Simulation summary

Al2O3 (space group R-3c), corundum-type structure, in compression along [0001], other stresses relaxed | r2SCAN meta-GGA (remark: past the first instability in r2SCAN) | shortest Al-O distance (among the unstrained crystal's neighbours, at the highest stress): 1.87 Å | longest Al-O distance (among the unstrained crystal's neighbours, at the highest stress): 1.92 Å